Calculated properties

According to LAK on r2SCAN geometries, a Ga atom (bonded to 4 O; 2.39 Å from the defect) at interstitial H (charge -1; as a hydroxyl; nearest metals Ga at 2.4 Å, In at 2.6 Å, Zn at 2.9 Å, Ga at 3.1 Å and Ga at 3.3 Å) in amorphous oxide with a metal composition of In:Ga:Zn = 1:1:2 (remark: such values missed their lab check; a learned potential made the glass; metals trap two of the electrons, and in HSE06 such forms are almost never as stable as charge +1; includes a lasting rearrangement of the glass; the sign means little, as η is near 1) has a quadrupole coupling C_Q of ⁷¹Ga of 19.1 MHz.
At the transition-state theory on rev-vdW-DF2//r2SCAN+rVV10 level, the reaction MoCl5 → MoCl4* + Cl* at a full inhibitor layer of (dimethylamino)trimethylsilane (bound by SiMe3(NMe2) → SiC4H12N* + CH3*; 0.9 per nm²) on bare noncrystalline Al₂O₃ (1.11 nm² supercell, gas pressure 10 Pa) (remark: not checked against measurements; an unconfirmed saddle; one patch of a glass that a learned potential made; with estimated vibrations) shows a Arrhenius activation energy of the reaction from the adsorbed state (400 °C) of 0.61 eV, a log10 of the rate constant of the reaction from the adsorbed state in s⁻¹ (400 °C) of 8.7, a log10 of the reverse rate constant in s⁻¹ (400 °C) of 8.5 and a log10 of the forward rate per site in s⁻¹, ignoring the reverse reaction (400 °C) of 3.3.
At the ωB97M-V//ωB97X-D3(BJ) level, the gas-phase dissociative ionization e⁻ + ZnEt(vinyl) → ZnEt⁺ + C2H3 + 2 e⁻ (remark: not checked against measurements) shows a thermochemical threshold energy at 0 K of 10.39 eV.
At the r2SCAN level, a Ga atom (bonded to 4 O; 3.67 Å from the defect) at interstitial H (charge -1; as a hydroxyl; nearest metals Ga at 2.4 Å, Zn at 2.6 Å, In at 3.0 Å, Ga at 3.1 Å and Zn at 3.3 Å) in amorphous In-Ga-Zn oxide (In:Ga:Zn = 1:3:2) (remark: not checked against measurements; a learned potential made the glass; metals trap two of the electrons, and in HSE06 such forms are almost never as stable as charge +1; includes a lasting rearrangement of the glass; without the cell's charged background, about 0.2 eV higher per unit of positive charge; with the core hole its sign may differ) shows an initial-state Ga 1s binding-energy shift (relative to its element's mean in the defect-free film) of 0.28 eV and an initial-state Ga 1s binding-energy shift (relative to the same atom without the defect) of 0.27 eV.
At the r2SCAN level, an O atom (neighbours Ga at 1.84 Å (which has 4 O), Ga at 1.88 Å (4 O), In at 2.24 Å (6 O); 3.07 Å from the defect) at an O vacancy holding one H (charge -1; as H on metal; the missing O was bonded to 1 In and 2 Zn; nearest metals Zn at 1.9 Å, In at 2.4 Å, Zn at 2.8 Å, Ga at 3.2 Å and Ga at 3.4 Å) in amorphous InGaZnO4 of low density (5.24 g/cm³) (remark: such values missed their lab check; a learned potential made the glass; metals trap two of the electrons, and in HSE06 such forms are almost never as stable as charge +1) shows a quadrupole coupling C_Q of ¹⁷O of 4.39 MHz and a field-gradient asymmetry η of 0.89.
At the transition-state theory on r2SCAN+rVV10 level, the reaction ZrCl4 → ZrCl3* + Cl* at a full inhibitor layer of butanethiol (bound by BuSH → C4H9* + S* + ½ H2; 2.7 per nm²) on W(110) (clean surface) (1.48 nm² supercell, gas pressure 10 Pa) (remark: not checked against measurements; from a constrained structure, not a true saddle; the inhibitors move aside, over an unknown barrier; the top may be a constrained point on the way into the layer; with estimated vibrations) shows a Arrhenius activation energy of the reaction from the adsorbed state (250 °C) of 0.84 eV, a log10 of the prefactor of the reaction from the adsorbed state in s⁻¹ (250 °C) of 13.5, a log10 of the rate constant of the reaction from the adsorbed state in s⁻¹ (250 °C) of 5.4, a log10 of the reverse rate constant in s⁻¹ (250 °C) of 5.4 and a log10 of the forward rate per site in s⁻¹, ignoring the reverse reaction (250 °C) of -0.2.
According to TASK on r2SCAN geometries, the (111) extrinsic stacking fault in cubic zinc telluride (F4̄3m) (image separation of 57 Å) (remark: not checked against measurements; a shift away from the gap comes only from the repetition) has a calculated band gap narrowing of -0.002 eV, a valence band edge relative to the perfect crystal's of 0.006 eV and a conduction band edge relative to the perfect crystal's of 0.008 eV.
According to HISS, an interstitial N2 molecule in amorphous In-Ga-Zn oxide (In:Ga:Zn = 5:1:3) (at a site beside a void where it rests at charge 0 as an N2 molecule, with N bonded to no metal, and N bonded to no metal, Fermi level at the conduction band minimum, against N2 gas) (remark: a learned potential made the glass; not checked against measurements; without dispersion; one site in one model) has a formation energy (charge 0) of 0.76 eV.
At the HSE06 on r2SCAN geometries level, heavily doped SiGe (F-43m) with 3.7% substitution of Ge by C ([C] = 8.7×10²⁰ cm⁻³) (ordered alloy supercell, periodic charge-neutral doping, pristine r2SCAN lattice constants, SOC not included) (remark: not checked against measurements) shows a dopant scattering potential for electrons (rms matrix element times cell volume, between states 1.07 Å⁻¹ apart and 0.12 eV from the band edge) of 43 eV Å³.
At the ωB97M-V//r2SCAN+rVV10 level, the etch step CH3F(g) → CH3 (on 1 O) + F (on 2 Sr) (CH3F breaking its C-F bond) on SrTiO₃(001) (tetragonal phase, SrO termination, no adsorbates) (in-plane supercell area: 1.21 nm2) (remark: not checked against measurements) shows an activation barrier (from the adsorbed state) of 2.18 eV, a transition-state energy (relative to the separated reactants) of 1.74 eV and a reverse barrier of 3.42 eV.
According to r2SCAN ΔSCF on r2SCAN+rVV10 geometries, a C atom (in C2H6N; bonded to 3 H and N; C-N 1.45 Å) of the adsorbed product of the step Ta(NMe2)5 → Ta(NMe2)4* + NMe2* on bare Ru(0001) slab (coverage = 0.99/nm2) (remark: not checked against measurements; the product may have lower forms) has a core-level C 1s binding-energy shift (relative to C bonded to 3 H and N in gaseous Ta(NMe2)5, after adding the adsorbate-free surface's work function) of 0.15 eV, an initial-state part of the C 1s shift (relative to C bonded to 3 H and N in gaseous Ta(NMe2)5, after adding the adsorbate-free surface's work function) of 2.61 eV and a final-state (screening) part of the C 1s shift (relative to C bonded to 3 H and N in gaseous Ta(NMe2)5, after adding the adsorbate-free surface's work function) of -2.46 eV.
At the ωB97X-D3(BJ) level, gaseous MoCl(NCMe)⁻ (quintet, anion of: (acetonitrile)chloromolybdenum) shows a Mo-Cl distance of 2.446 Å, a Mo-N distance of 1.986 Å and a Cl-Mo-N angle of 179 degrees.
At the HSE06 level, Ta in an interstitial position (Taᵢ) in hexagonal lanthana (μ_i = μ_i(pure element) for every species) (remark: a lower state may be missing; an unsure finite-size correction; a hybrid suits this metal reservoir poorly; not checked against measurements) shows a formation energy with Fermi level in mid gap of 0.66 eV, a most stable charge with Fermi level in mid gap of 5 e and a formation energy with Fermi level at valence band top (charge +5) of -12.52 eV.
At the PBE0-D3(BJ) level, the gas-phase reaction Zn(nBu)Cl → ZnHCl + C4H8 (C4H8: 1-butene) (remark: not checked against measurements) shows an activation enthalpy at 298 K (one step) of 198.5 kJ/mol and an activation entropy at 298 K and 1 bar (one step) of -13 J/(mol K).
According to r2SCAN, Cl at the Rh(111)/β-Si₃N₄(0001) coincidence interface (substitutional solute on the Rh sublattice at 1.1 Å from the interfacial plane, 1.56 nm² per solute, 25:3 supercell matching, rotation 30°, in-plane strain in Si₃N₄ of 2% and 2%) (remark: not checked against measurements; an idealized interface, with no sites tried inside the Si3N4) has a segregation energy from a substitutional site in bulk Rh (negative if bound) of -2.34 eV.
According to PBEsol on HSE06 geometries, a pair made of a Si vacancy and Sb on a lattice site (V_Si–Sb_Si) in silicon-I (charge -2, spin 1/2, about D3d symmetry, nucleus: Sb with 6 Si at 2.82 to 2.83 Å, part of the defect, 2.82 Å from the atom with the most spin) (remark: probably depends on the cell's size; sensitive to the k-mesh) has a quadrupole coupling eQVzz/h of ¹²¹Sb of -152 MHz and a net spin on the atom (in its Voronoi cell) of 0.059 electrons.
According to scalar-relativistic r2SCAN, an isolated pair of neutral He and Ge atoms (lowest electronic state found) has a highest occupied orbital energy (1.3 Å apart) of -4.88 eV, a highest occupied orbital energy (1.4 Å apart) of -4.79 eV, a highest occupied orbital energy (1.5 Å apart) of -4.73 eV, a highest occupied orbital energy (1.6 Å apart) of -4.68 eV, a highest occupied orbital energy (1.8 Å apart) of -4.64 eV and a highest occupied orbital energy (2 Å apart) of -4.63 eV.
At the rev-vdW-DF2//r2SCAN+rVV10 level, the etch step *AlF + *F → AlF2(g) (the Al is an adatom, and takes F from the terrace) on Al(111) whose terrace holds 0.9 F atoms per nm² (in-plane supercell area: 1.10 nm2) (remark: not checked against measurements; the open-shell product is less sure; the saddle may be that of another motion) shows an overall barrier (largest rise from any state to a later one, desorption included) of 2.12 eV.
At the r2SCAN+rVV10//rev-vdW-DF2 level, the dissociation of adsorbed CF₂O into adsorbed CFO and F on Rh(111) (remark: not checked against measurements; the slab's lower magnetic state isn't used) shows a reaction energy (each species adsorbed separately) of -0.60 eV.
According to PBE0-D3(BJ), the gas-phase reaction TiF4(AsH3) → TiF4 + AsH3 (remark: not checked against measurements) has a bond dissociation enthalpy at 298 K of 12.5 kJ/mol and a reaction entropy at 298 K and 1 bar of 117 J/(mol K).
According to RPBE on rescaled PBEsol geometries, the step along [011] on the (100) surface of Cu (Fm-3m) (unreconstructed, one layer high) (remark: the same calculation in r2SCAN+rVV10 missed its lab check) has a step formation energy per length (extrapolated to an isolated step from terraces 3.8 to 13.9 Å wide) of 45.8 meV/Å.
According to r2SCAN+rVV10, the reaction N2H4(g) → N2H3* + H* (dissociative adsorption; N2H3 goes to the Al rest atom and H to the Al adatom) at an adatom and the nearest rest atom (bare Al and bare Al) on Al-adatom-stabilized clean AlN(0001)-(2×2) surface (1.00 nm² simulation cell) has a length of the new N-Al bond in the product of 1.89 Å and a length of the new H-Al bond in the product of 1.75 Å.
At the PBEsol level, the band of the N-H stretch of hydrogen-bonded NH bonded to two Si (the lower in wavenumber of 2 such; one mode per cell) at the reacting site after the step N-H* + SiH2I2 → N-SiH2I* + HI on β-phase Si₃N₄ (0001) surface with areal densities of 6.0 NH₂/nm² and 6.0 NH/nm² (slab model with a cell area of 1.5 nm²) (remark: not checked against measurements; the product may have lower forms) shows an infrared intensity (per cell, field normal to the surface) of 110 km/mol.
At the r2SCAN+rVV10 level, polar orthorhombic (Pca21) Hf0.5Zr0.5O2 with Ge on 18.8% of the cation sites (stress-free, one quasi-random Hf13Zr13Ge6O64 cell) (remark: the polar phase is strongly distorted) shows an effective coordination number of Ge of 5.2, a mean bond length of Ge of 1.889 Å, an effective coordination number of Hf of 6.0, a mean bond length of Hf of 2.095 Å, an effective coordination number of Zr of 6.3 and a mean bond length of Zr of 2.124 Å.